Calculated properties

rev-vdW-DF2 run on PtZnO2 (space group #129), free-standing 2D crystal, N = 2 layers finished: ionisation energy = 5.91 eV
DFT-LDA run on Si2CO6 (space group #5) finished: lattice constant a = 7.462 Å, lattice parameter b = 4.789 Å, c-axis length = 5.031 Å
SevenNet-l3i5 (machine-learned potential) run on In2Ga2AsSc3N8 (space group #6) (remark: doubtful: it relaxed to a cell whose proportions differ from the given one's by over 8%) finished: formation energy per atom = -0.61 eV/atom
GGA-PBE run on (100) HfSnO4 surface (space group #65), slab thickness = 13.4 Å finished: ionisation energy = 7.47 eV
PBE+D3(BJ) run on HfSeS (space group P2/m) finished: volume per atom = 23.1 Å³ per atom
GGA-PBEsol run on ordered PtTe0.25S0.75Se (space group #156) finished: calculated electronic gap between occupied and empty levels = 0.000 eV
GGA-PBEsol run on ordered Ge0.75Si0.25 (space group #156), As substituting for Si, 1/9 substitution finished: lattice constant a = 3.973 Å, c-axis length = 6.534 Å, average distance from the impurity site to the 4 nearest atoms = 2.508 Å, relative change in volume per atom = 0.769 %
GGA-PBEsol run on (110) ordered W0.5Mo0.5N surface (space group #25), slab thickness = 5.0 Å finished: density of states within about 0.2 eV of the Fermi energy = 0.541 states/eV per atom